Simulation summary

Calculations on orthorhombic Hf3Zr2Rh3 (Immm, orthorhombic) with r2SCAN yield a DOS at EF with SOC of 0.56 per eV per atom and a cohesive energy per atom with spin-orbit coupling (SOC) of 6.30 eV per atom.